First-principles data

With transition-state theory on r²SCAN-D4//PBE0-D3(BJ), we obtain for the gas-phase reaction IrCl(CO)2 + H2 → IrH(CO)2 + HCl (remark: not checked against measurements; the saddle lies below the separated products; oxidative addition wasn't searched) a log10 of the pseudo-first-order rate coefficient (s⁻¹) at 200 °C under 100 Pa of the co-reactant of -4.0, a log10 of the pseudo-first-order rate coefficient (s⁻¹) at 300 °C under 100 Pa of the co-reactant of -1.8 and a log10 of the pseudo-first-order rate coefficient (s⁻¹) at 400 °C under 100 Pa of the co-reactant of -0.3.

Calculations on scission of CH3CCHCCH2* into CH2CCHCCH2* and H* on the (011) face of PtSi terminated by Si (axes b < a < c) with rev-vdW-DF2 (remark: not checked against measurements) yield a Δ_rE for separately adsorbed species of 0.54 eV.

With DD-r²SCAN, we obtain for Tc on a lattice site in elemental silicon (global-minimum configuration found for each charge state) a V_rel (q = +1, E_F = VBM) of 3.1 Å³, a ΔV_rel (q = +1, E_F = E_C) of 0.4 Å³, a ∂E^f/∂ε_biax, (001) plane, tensile ε > 0, q = +1, E_F = VBM of -24 meV/% and a slope of defect formation energy vs. tensile strain, uniaxial stress along [110], charge +1, Fermi level at the valence band edge of -11 meV/%.

Calculations on an ordered monolayer of the alkyne C14H26 (R-C≡CH → RCC* + ½ H2, R = dodecyl) on bare (110)-oriented tungsten surface (surface density 4.04 molecules per nm², 2 in each cell) with r²SCAN+rVV10 on rev-vdW-DF2 geometries (remark: not checked against measurements) yield a ΔE_rxn per molecule (vs uncoated surface + gas, negative if favourable) of -4.99 eV and a WF of the uncoated surface of 5.02 eV.

With scalar-relativistic LDA, we obtain for an isolated Bi⁰–Bi⁰ atom pair (lowest state found, referenced to the free atoms) (remark: not checked against measurements; lacks spin-orbit coupling, which matters here) an E_int at R = 2 Å of 2.911 eV, an E_int at R = 2.2 Å of -1.590 eV, an E_int at R = 2.4 Å of -3.403 eV and an E_int at R = 2.6 Å of -3.848 eV.

Calculations on polar orthorhombic (Pca21) HfO2 with Al on 3.12% of the cation sites and Nb on 3.12% of the cation sites (stress-free, one quasi-random Hf30AlNbO64 cell, single domain, axis 1 the long one and 3 along the polarization as counted from fluorite) with PBEsol (remark: not checked against measurements) yield an elastic stiffness C44 of 87 GPa, an elastic stiffness C55 of 87 GPa and an elastic stiffness C66 of 125 GPa.

With LAK on r²SCAN geometries, we obtain for cubic SiC (3C, F-43m) doped with 4.5×10²⁰ cm⁻³ Bi (0.926% of the C sites) (periodic charge-neutral doping, pristine r2SCAN lattice constants, SOC not included) (remark: the same calculation in HSE06 missed its lab check) an optical effective mass of the undoped host in the rigid-band approximation at the same electron concentration of 0.337 m₀ and an unscreened plasma energy of the undoped host in the rigid-band approximation at the same electron concentration of 1.35 eV.

Calculations on the gas-phase dissociative ionization e⁻ + PCl2(NEtMe) → PCl2 + NEtMe⁺ (rearranged) + 2 e⁻ with PBE0-D3(BJ)//ωB97X-D3(BJ) (remark: not checked against measurements) yield a 0 K thermochemical threshold energy of 8.21 eV.

Calculations on an O atom (bonded to 2 In, 1 Ga and 1 Zn; 3.59 Å from the defect) at an O vacancy holding one H (charge +1; as H on metal; the missing O was bonded to 2 In and 1 Zn; nearest metals In at 2.1 Å, In at 2.1 Å, Zn at 2.3 Å, Ga at 2.9 Å and Zn at 3.1 Å) in amorphous InGaZnO4 with HSE06 on r²SCAN geometries (remark: such values missed their lab check; a learned potential made the glass; the structure isn't a minimum in HSE06) yield a ¹⁷O C_Q of -3.05 MHz.

Calculations on rutile TiO2 with 4 Al for Ti and 2 O vacancies in 12 formula units (lowest arrangement found, stress-free, space group Pmma) with r²SCAN+rVV10 (remark: not checked against measurements) yield a ⟨Ti–X⟩ bond length of 1.923 Å, a minimum Ti bond distance d_min of 1.807 Å, an ECN of Ti of 5.2, a maximum Ti displacement from the ideal position of 0.37 Å, a ⟨Al–X⟩ bond length of 1.844 Å and a minimum Al bond distance d_min of 1.790 Å.

Calculations on the reaction O-H* + Ru(EtCp)2 → O-Ru(EtCp)* + EtCpH (Ru(EtCp)2 = bis(ethylcyclopentadienyl)ruthenium) at a full inhibitor layer of bis(dimethylamino)dimethylsilane (bound by SiMe2(NMe2)2 + H* → SiC4H12N* + C2H7N; 2.0 per nm²), less one molecule per cell, on β-Si3N4(0001) with 6.0 OH and 6.0 NH per nm² (1.50 nm² cell) with optB88-vdW//r²SCAN+rVV10 (remark: not checked against measurements; the slab has a lower form) yield a reaction energy with the products still adsorbed, referenced to the separated reactants of -0.16 eV and a ΔE_rxn (separated reactants → separated products) of 1.44 eV.

Calculations on CuTi2 (I4/mmm) (crystal structure from r2SCAN) with PBEsol + Boltzmann transport with a constant relaxation time (remark: the same calculation in r2SCAN missed its lab check on Hall coefficients for a constant mean free path) yield an ordinary Hall effect (OHE) coefficient in a weak a-axis magnetic field at 295 K (negative for electrons) of 5.93 ×10⁻¹⁰ m³/C, a low-field ordinary Hall coefficient R_H at 295 K for B ∥ c of 0.660 ×10⁻¹⁰ m³/C and a direction-averaged initial slope dρ_H/dB of the ordinary Hall resistivity at 295 K (negative if electron-like) of 4.18 ×10⁻¹⁰ m³/C.